Compound  Space group  Method  Result
HfMoAs  P-62m  DFT-r2SCAN  Fermi-level DOS including spin-orbit effects 0.34 per eV per atom
tetragonal Cr4RuIr3  I4/mmm  DFT-r2SCAN  Fermi-level DOS including spin-orbit effects 1.25 per eV per atom; binding energy per atom relative to free atoms (SOC included) 5.04 eV atom⁻¹
Cs3SrNp2O9  P-3m1  DFT-r2SCAN  Fermi-level DOS including spin-orbit effects 0.74 per eV per atom
monoclinic Pd3VTe8  C2/m  r2SCAN+rVV10  Fermi-level DOS including spin-orbit effects 0.46 per eV per atom